| compound | symmetry | system | theory | remark | result |
|---|---|---|---|---|---|
| MgZnO2 (space group 26, Pmc2₁) with an Zr concentration of 6.6×10²⁰ cm⁻³ on Mg sites (3.12% of them) | - | neutral dopants arranged periodically in an ordered alloy, fixed undoped r2SCAN cell, without spin-orbit interaction | DFT-r2SCAN | not checked against measurements | dopant scattering potential for electrons (rms matrix element times cell volume, between states 0.56 Å⁻¹ apart and 0.78 eV from the band edge) 89 eV Å³ |
| hydroxylated monoclinic HfO2(-111), with 2.3 terminal OH and 2.3 bridging OH per nm² | - | reaction O-H* + ZrI4 → O-ZrI3* + HI (first ligand exchange), 1.31 nm² cell | transition-state theory on HSE06-D3(BJ)//r2SCAN+rVV10 | r2SCAN+rVV10 missed its lab check on barriers; other bonds change too | log10 of the rate constant of crossing the barrier in s⁻¹ (from the start of the path, 100 °C) -3.3; log10 of the rate constant of crossing the barrier in s⁻¹ (from the start of the path, 200 °C) 0.0; log10 of the rate constant of crossing the barrier in s⁻¹ (from the start of the path, 300 °C) 2.1; log10 of the rate constant of crossing the barrier in s⁻¹ (from the start of the path, 400 °C) 3.7 |
| amorphous In-Ga-Zn oxide (In:Ga:Zn = 10:1:1) | - | O atom (bonded to 3 In; 3.56 Å from the defect) at an O vacancy holding one H (charge -1; as H on metal; the missing O was bonded to 3 In and 1 Ga; nearest metals In at 1.8 Å, Ga at 1.9 Å, In at 2.4 Å, In at 2.8 Å and In at 3.4 Å) | HSE06 on r2SCAN geometries | such values missed their lab check; a learned potential made the glass; it may ionize in a larger cell; metals trap two of the electrons, and in HSE06 such forms are almost never as stable as charge +1 | quadrupole coupling C_Q of ¹⁷O 5.77 MHz |
| β-Si3N4(0001) surface terminated with 6.0 NH2 and 6.0 NH per nm² | - | band of the Si-N stretch of NH bonded to Mo and Si (mixed with the Si-N stretch of NH2 bonded to Si; Mo-N stretch of NH bonded to Mo and Si; one mode per cell) at the reacting site after the step N-H* + Mo(NtBu)2(NMe2)2 → N-Mo(NtBu)2(NMe2)* + HNMe2, simulation cell of 1.5 nm² | rev-vdW-DF2 | the product may have lower forms | mean length of the stretching bonds 1.742 Å |
| Ru(PF3)5 adsorbed on Ru(0001) precovered with 7.5 H per nm² | - | 1.59 nm² cell | RPBE//rev-vdW-DF2 | the same calculation in rev-vdW-DF2 missed its lab check on clean surfaces | adsorption energy (negative if bound) 0.33 eV; change in adsorption energy from the clean surface (positive if weaker) -0.09 eV |
| Ge(100)-(2×1), with one SH and one H on each dimer, and every SH on the same side of the row | - | etch step (*Ge)2(*GeH)Ge(SH) + HF(g) → (*Ge)(*GeH)GeF(SH) + *GeH (HF breaking the Ge-Ge back bond), at a site where one Ge atom starts bonded to S at 2.26, Ge at 2.45, Ge at 2.46, Ge at 2.50 Å, 1.28 nm² cell | transition-state theory on ωB97M-V//r2SCAN+rVV10 | r2SCAN+rVV10 missed its lab check on barriers; a lower path may exist | log10 of the rate of crossing the barrier in s⁻¹ (from the gas at 1 Torr, per free site, 25 °C) -24.4; log10 of the rate of crossing the barrier in s⁻¹ (from the gas at 1 Torr, per free site, 250 °C) -12.7; log10 of the rate of crossing the barrier in s⁻¹ (from the gas at 1 Torr, per free site, 600 °C) -6.5; log10 of the rate constant of crossing the barrier in s⁻¹ (from the adsorbed state, 25 °C) -21.9; log10 of the rate constant of crossing the barrier in s⁻¹ (from the adsorbed state, 250 °C) -7.2; log10 of the rate constant of crossing the barrier in s⁻¹ (from the adsorbed state, 600 °C) 0.7 |
| sapphire (Al2O3) | - | vanadium replacing aluminum, lowest-energy configuration for each charge state | DD-r2SCAN | the supercell may bias an open shell's anisotropy; not checked against measurements | slope of the formation energy with tensile biaxial strain in the (001) plane (charge 0) -131 meV/%; slope of the formation energy with tensile strain under uniaxial stress along [100] (charge 0) -46 meV/% |
| alpha-quartz SiO2 | P3_221, no. 154 | hafnium-fluorine pair (Hf(Si)–F(O)), spin magnetic moments of 0 and 1 μB in charge states +1 and 0, respectively, metastable in charge state 0 | r2SCAN + one-dimensional multiphonon theory with HSE06 coupling | it has rearranged away from the named sites; one charge is never the lowest (negative U); one vibration describes it poorly; from an extrapolated curve; near or past the s-wave limit, so it only shows fast capture; such values missed their lab check badly, and real capture can be far faster | direct multiphonon capture cross-section at 300 K (electron capture at charge +1) 8.1e-13 cm² |
| bare Rh(111) | - | ordered monolayer of the alcohol C18H38O (R-OH → RO* + ½ H2, R = octadecyl) | BEEF-vdW on rev-vdW-DF2 geometries | this kind of calculation missed its lab check | packing density with the lowest energy per molecule (out of 4.02, 4.6 and 5.36) 4.02 molecules/nm² |
| reaction PtCl2(CO)2* + Si* → PtCl(CO)2* + SiCl* on Si-terminated PtSi(011) (axes b < a < c) precovered with 15.8 Si per nm² | - | A = 1.58 nm² | harmonic transition-state theory on r2SCAN+rVV10//rev-vdW-DF2 | the same calculation in rev-vdW-DF2 missed its lab check on clean surfaces' barriers; the surface itself rearranges; an adsorbed state may be short-lived; the search may have missed a lower arrangement of the layer; a lower path, on which other bonds change too, may exist; the barrier may be too low, as DFT didn't follow the whole path; DFT didn't follow the whole path; may be too fast, as any rise to the separated fragments isn't counted; further bonds break past the saddle | log10 of the forward rate constant in s⁻¹ (200 °C, per site at unit coverages) 0.8; log10 of the forward rate constant in s⁻¹ (300 °C, per site at unit coverages) 3.0; log10 of the forward rate constant in s⁻¹ (400 °C, per site at unit coverages) 4.5 |
| otherwise clean InP(111)A 2×2 surface | - | reaction H2(g) + CH3* → H* + CH4(g) (exchange with a surface group; the molecule's H atom bonds to the surface group's C atom, and the rest of the molecule stays on the surface) at a surface In atom, neighbouring P site occupied by H, cell area 1.80 nm² | transition-state theory on rev-vdW-DF2//r2SCAN+rVV10 | not checked against measurements | log10 of the rate of crossing the barrier in s⁻¹ (from the gas at 1 Torr, per free site, 400 °C) -5.9; log10 of the rate of crossing the barrier in s⁻¹ (from the gas at 1 Torr, per free site, 550 °C) -4.2; log10 of the rate of crossing the barrier in s⁻¹ (from the gas at 1 Torr, per free site, 700 °C) -3.1 |
| N/Ir(100) adlayer system with atomic N | - | A = 1.19 nm² | rev-vdW-DF2 | lies above a mixture of thinner and denser layers in rev-vdW-DF2 | work function (3.4 per nm²) 5.78 eV; mean Bader charge per adsorbate (3.4 per nm²) -0.81 e |
| reaction of AlF3 with Si2Cl6 to form Al(SiCl3)F2 and SiCl3F in the gas phase | - | - | CCSD(T)//ωB97X-D3(BJ) | not checked against measurements | reaction enthalpy at 298 K 30.3 kJ/mol |
| gaseous NiHCl2I | - | - | ωB97X-D3(BJ) | spin-contaminated; a species has a lower, rearranged form | dipole moment 0.80 D |
| 3C-SiC | - | beryllium replacing silicon (Be(Si)), 3C polytype, charge 0, spin 1, about C2v symmetry, nucleus: C with 1 Be at 1.79 Å and 3 Si at 1.86 to 1.87 Å, 3.16 Å from the atom with the most spin, mean of 2 alike | DFT-HSE06 | - | isotropic ¹³C hyperfine coupling a 11.1 MHz; axial ¹³C hyperfine coupling b (A∥ = a + 2b) 5.18 MHz; net spin on the atom (in its Voronoi cell) 0.125 electrons; net s spin on the atom (in its PAW sphere) 0.005 electrons; net p spin on the atom (in its PAW sphere) 0.074 electrons |
| reaction MoCp(CO)2(NO)* → MoCp(CO)2* + NO* on Mo(321) precovered with 10.8 NH per nm² | - | A = 1.67 nm² | RPBE//rev-vdW-DF2 | the surface itself rearranges; an adsorbed state may be short-lived; it may split as it lands; the barrier may be far too high, as the path may not begin at the reactant's lowest pose; only an estimate, as no saddle converged | activation barrier from the adsorbed reactant 2.37 eV |